Computed values

Within r2SCAN+rVV10, a loss peak (mostly the Si-H stretch of SiH bonded to Ge and two Si) in the infrared difference spectrum (after less before, reacting groups only, field normal to the surface, 20 cm-1 line width) of the step SiH2Cl* → SiH* + HCl(g) (at two bonded surface atoms (Ge-SiH2Cl and Ge-H)) on Si(110) covered with hydrogen except at the reacting site (simulation cell of 1.3 nm²) (remark: the product may have lower forms) is found to have a vibrational frequency in the harmonic approximation of 2167 cm⁻¹.
The band of the twist of SiH2 bonded to I and O (mixed with the rock of SiH2 bonded to I and O; one mode per cell) at the reacting site after the step O-H* + SiH2I2 → O-SiH2I* + HI on OH-terminated α-cristobalite SiO2(101) with 4.9 single Si-OH groups per nm² (simulation cell of 1.6 nm²) was studied in r2SCAN+rVV10 (remark: such values missed their lab check in r2SCAN+rVV10; the product may have lower forms), where its vibrational frequency in the harmonic approximation equals 735 cm⁻¹ and its harmonic frequency with H replaced by D equals 546 cm⁻¹.